| crystal | symmetry | system | method | remark | result |
|---|---|---|---|---|---|
| bare (010) β-Ga2O3 | - | surface Ga atom (bonded to 3 O, and to Cl of the adsorbate; level with the adsorbate-free surface's top heavy atom; one of 2 alike) beside intact adsorbed HfCl4, adsorption density 0.73 nm⁻² | r²SCAN ΔSCF on r²SCAN+rVV10 geometries | its lab check passed, but had no case like this; the surface is metastable, as it has a lower form; at best metastable, as a reacted form is lower; a bond of the surface opens | Ga 2p3/2 BE shift from the substrate signal 0.73 eV; initial-state part of BE(Ga 2p3/2) − BE(substrate Ga 2p3/2) 0.83 eV; ΔBE_final(Ga 2p3/2) vs. substrate peak -0.10 eV |
| α-quartz SiO2 | - | defect pair of a Ga-for-Si substitution and a Mg-for-Si substitution, charge 0, spin 1/2, about C1 symmetry, nucleus: Si with 4 O at 1.60 to 1.62 Å, 3.58 Å from the atom with the most spin | HSE06 | the isotropic part lacks core polarization | isotropic HFCC of ²⁹Si 0.26 MHz; anisotropic ²⁹Si hyperfine constant b (A∥ = a + 2b) -0.30 MHz |
| gaseous SeMe(NEt2) | - | name: (diethylamido)(methyl)selenium | G0W0@ωB97X-D3(BJ)//ωB97X-D3(BJ) | - | BE of occupied level 7 (levels counted from the highest, degeneracies grouped) 13.1 eV; BE of occupied level 8 (levels counted from the highest, degeneracies grouped) 14.0 eV; BE of occupied level 9 (levels counted from the highest, degeneracies grouped) 14.5 eV; BE of occupied level 10 (levels counted from the highest, degeneracies grouped) 14.6 eV; BE of occupied level 11 (levels counted from the highest, degeneracies grouped) 15.3 eV; BE of occupied level 12 (levels counted from the highest, degeneracies grouped) 16.0 eV |
| MgO | Fm-3m | Ti on Mg's site, charge 0, spin 1, about C2h symmetry, nucleus: O with 5 Mg at 2.03 to 2.10 Å and 1 Ti at 2.19 Å, 2.19 Å from the atom with the most spin, mean of 2 alike | HSE06 | - | ¹⁷O Fermi contact term 1.19 MHz; ¹⁷O dipolar hyperfine coupling T (A∥ = a_iso + 2T) 1.63 MHz; quadrupolar coupling constant χ of oxygen-17 -0.22 MHz; electric field gradient asymmetry parameter 0.46; local spin population from Voronoi analysis 0.054 electrons; PAW-sphere p spin population of the atom 0.014 electrons |
| Ti2CN | I41/amd | Au migration by the vacancy mechanism, an ordered alloy, on Ti's site, paired with a vacancy of Ti | r²SCAN | not checked against measurements; the host rearranges differently round the pair and the lone vacancy | binding energy of the solute–vacancy pair (positive values mean binding) 0.50 eV |
| the reaction H2* → 2 H* on Al-terminated θ-CuAl2(001) precovered with 4.8 N(CH3)2 per nm² | - | 1.46 nm² cell | harmonic transition-state theory on RPBE//rev-vdW-DF2 | the surface itself rearranges; the search may have missed a lower arrangement of the layer | lg(k_fwd/s⁻¹) at 200 °C -2.0; lg(k_fwd/s⁻¹) at 300 °C 0.0; lg(k_fwd/s⁻¹) at 400 °C 1.5; log10(k_rev/s⁻¹) at 300 °C, per site at unit coverages 5.7; base-10 logarithm of the reaction probability per incident gas molecule at 300 °C, if not blocked by the layer -12.4 |
| sinoite (Si2N2O) | - | defect pair of an Al-for-Si substitution and an Al-for-Si substitution, charge -1, spin 1/2, about C1 symmetry, nucleus: Si with 1 O at 1.63 Å and 3 N at 1.71 to 1.73 Å, 4.33 Å from the atom with the most spin | PBEsol on HSE06 geometries | - | local spin population from Voronoi analysis 0.002 electrons |
| glassy In2O3 | - | In atom (bonded to 6 O at 2.08 to 2.33 Å), pristine, quenched model 6 | r²SCAN with semicore states | such values missed their lab check, which had only other elements; a learned potential made the glass | nuclear quadrupole interaction constant C_Q(¹¹⁵In) -207 MHz |
| slab of Si(110) whose top-layer atoms are each capped with one H | - | etch step (*Si)(*SiH)2Si• + COF2(g) → (*Si)(*SiH)2SiF + COF(g) (the dangling bond taking F from COF2), lateral cell size: 1.25 nm² | transition-state theory on rev-vdW-DF2//r²SCAN+rVV10 | r2SCAN+rVV10 missed its lab check on barriers; semilocal DFT tends to lower or remove radicals' barriers | log10 of the rate of passage through the TS in s⁻¹ per free site from the gas-phase reactant at 1 Torr and 25 °C -9.6; log10 of the rate of passage through the TS in s⁻¹ per free site from the gas-phase reactant at 1 Torr and 250 °C -4.3; log10 of the rate of passage through the TS in s⁻¹ per free site from the gas-phase reactant at 1 Torr and 600 °C -1.2; log₁₀ of the surface reaction rate constant k (s⁻¹) from the adsorbed state at 25 °C -1.8; log₁₀ of the surface reaction rate constant k (s⁻¹) from the adsorbed state at 250 °C 4.4 |
| SiF2/MoSi2(110) (tetragonal phase, Mo/Si-terminated) | - | - | detailed balance with unit sticking on RPBE//rev-vdW-DF2 | the same calculation in rev-vdW-DF2 missed its lab check on binding energies | desorption rate constant at 200 °C, log10(k/s⁻¹) -0.6; desorption rate constant at 300 °C, log10(k/s⁻¹) 2.3; desorption rate constant at 400 °C, log10(k/s⁻¹) 4.3 |
| a single Sb adatom on TiN(111), with a full layer of F in the places of the next N | - | unreacted with the surface | PBEsol | the same calculation in r2SCAN+rVV10 missed its lab check; rests on an intact structure that is metastable against reacting with the surface; an idealized termination | adatom binding energy E_b, free-atom reference (positive = bound) 0.02 eV |
| monoclinic ZrO2 | P21/c | Pt on Zr's site, charge +2, spin 1, about C1 symmetry, nucleus: Pt with 6 O at 1.93 to 1.98 Å, part of the defect, 1.96 Å from the atom with the most spin | PBEsol on HSE06 geometries | transition-metal guests' couplings missed their lab check; a lower, rearranged state exists; the orbital term is left out, and may be large | ¹⁹⁵Pt dipolar hyperfine constant A_dip (A_∥ = A_iso + 2A_dip) -61.8 MHz |
| rhombohedral Bi2Se3 | R-3m, rhombohedral | P-for-Se substitution, Wyckoff 6c, CN = 3 (Bi), d_avg = 2.85 Å | DD-RSH-CAM | - | r_min(P–Se), charge state q = +5 2.25 angstrom; P off-site displacement, q = +5 2.27 angstrom |
| α-Al2O3 | R-3c, rhombohedral | defect pair of a Hf-for-Al substitution and the O self-interstitial, charge +2, C1 symmetry, local vibrational mode: the only one, mainly a stretch of O-O | HSE06 at r²SCAN's lattice | its lab check passed, but had no case like this | harmonic frequency 1159 cm-1 |
| vapor-phase ligand metathesis of WH2F4 with BH3 giving WH3F3 and BH2F | - | - | ωB97X-D3(BJ) | - | reacting W-F bond length in reactant 1 1.86 angstrom; Mayer bond index for the W-F bond that reacts in the first reactant 1.04; Hirshfeld charge of W in the first reactant 0.83 e; bond distance d(B–H) (reactant 2, reacting bond) 1.20 angstrom; Mayer bond index for the B-H bond that reacts in the second reactant 0.98; q_Hirshfeld(B) in reactant 2 0.18 e |
| aqueous cleavage of the Sn-O bond of Sn(OH)3-OZn(OH)(H2O)2 (a cluster model of an oxide of In, Ga, Zn or Sn, such as IGZO or ITO) by HF with H3O⁺ | - | 3 additional explicit water molecules, 1 M preassociated etchant, incoming ligand binds to the metal first | LC-ωPBE-D3(BJ)/SMD//B3LYP-D4 | this method missed its lab check; the metal has fewer neighbors than in many solids, so may react far more easily than its film; the metal may hold too few waters; ωB97M-V's barriers on metals are below measured ones; forms with a further bridge, which can be much lower, were left out | log10 of the reaction rate per bond in 1/s from the Eyring equation at 25 °C with the preassociated etchant complex at 1 M 6.8 |
| Si3H8(ads) → SiH3SiHSiH3(ads) + H(ads) over Cp-precovered (1.9 per nm²) Ni/Si-terminated NiSi(111) | - | periodic surface cell of 1.54 square nanometres | harmonic transition-state theory on optB88-vdW//rev-vdW-DF2 | the same calculation in rev-vdW-DF2 missed its lab check on clean surfaces' barriers; the saddle has no imaginary mode on a rigid slab; getting through the layer probably has a higher barrier | lg(k_fwd/s⁻¹) at 200 °C 9.6; lg(k_fwd/s⁻¹) at 300 °C 9.9; lg(k_fwd/s⁻¹) at 400 °C 10.2; log10(k_rev/s⁻¹) at 300 °C, per site at unit coverages -1.7; base-10 logarithm of the reaction probability per incident gas molecule at 300 °C, if not blocked by the layer -0.4 |
| TiSi2O6 with an amorphous structure | - | reaction Si-O + NH3 → Si-NH2 + H-O of one molecule with one Si-O bond, single site picked for low TS energy, d(Si–O) = 1.64 Å, attacked Si coordination 4 O, leaving O coordination 1 Si + 1 Ti, ∠Si–O–Ti = 140° | r²SCAN+rVV10 | a learned potential made the glass; rough, as the saddle's unstable mode wasn't resolved | zero-point energy correction to the transition-state energy relative to the free gas and the empty glass 0.14 eV |
| O vacancy near the interface of orthorhombic HfO2(100) on amorphous Al2O3 | - | depth 5.8 Å in o-HfO2 (from interface 2), 3-fold Hf-coordinated site | HSE06 | one site in one model; this method missed its lab check | disproportionation energy U_eff for 2 D^q → D^(q+1) + D^(q−1), q = +1 0.45 eV; disproportionation energy U_eff for 2 D^q → D^(q+1) + D^(q−1), q = 0 1.30 eV; disproportionation energy U_eff for 2 D^q → D^(q+1) + D^(q−1), q = -1 -0.09 eV |
| monoclinic HfO2 | P2_1/c, monoclinic | defect pair of a Zr-for-Hf substitution and the O self-interstitial, charge +1, spin 1/2, about C1 symmetry, nucleus: O with 1 O at 1.37 Å, 1 Zr at 2.18 Å and 2 Hf at 2.58 to 2.78 Å, part of the defect and with the most spin | PBEsol on HSE06 geometries | this charge is never the stable one | ¹⁷O Fermi contact term -20.2 MHz; ¹⁷O dipolar hyperfine coupling T (A∥ = a_iso + 2T) -82.6 MHz; local spin population from Voronoi analysis 0.453 electrons |
| AlFI2(ads) → AlI2(ads) + F(ads) on Al-terminated Ni2Al3(10-11) | - | - | r²SCAN+rVV10//rev-vdW-DF2 | this method puts whole depositions too far uphill | surface reaction energy ΔE, each adsorbate in its own cell 0.28 eV |
| gas-phase ligand exchange Ni(Me-amd)2 + AlH3 → NiH(Me-amd) + AlH2(Me-amd) | - | Me-amd: N,N'-dimethylacetamidinate | transition-state theory with Eckart tunneling on ωB97M-V//ωB97X-D3(BJ) | not checked against measurements; in ωB97M-V at 300 °C it's limited by collisions, so only an upper bound; needs a change of spin, so may be far slower; overstated, as the saddle lies below the reactants; the pair may be trapped as a complex | log10 k_HPL (triplet pathway, T = 100 °C, k in cm³/molecule/s) -9.4; log10 k_HPL (triplet pathway, T = 200 °C, k in cm³/molecule/s) -9.3; log10 k_HPL (triplet pathway, T = 300 °C, k in cm³/molecule/s) -9.3; log10 k_HPL (triplet pathway, T = 400 °C, k in cm³/molecule/s) -9.2 |
| inward migration of atomic hydrogen at the (111) surface of platinum | - | H_ads → H_sub for the weakest-bound of 5 adatoms per cell (10.6 atoms nm⁻²), minimum-energy sites, subsurface site taken within the first 2.15 Å, coadsorbates staying on the surface | r²SCAN+rVV10 on rescaled rev-vdW-DF2 geometries | not checked against measurements | overall electronic energy barrier (w/o ZPVE) 0.93 eV |
| slab of Ge(110) whose top-layer atoms are each capped with one H | - | etch step (*Ge)(*GeH)2Ge• + Br2(g) → (*Ge)(*GeH)2GeBr + Br(g) (the dangling bond taking Br from Br2), lateral cell size: 1.36 nm² | rev-vdW-DF2//r²SCAN+rVV10 | not checked against measurements | desorption energy of the gas-phase product 0.92 eV |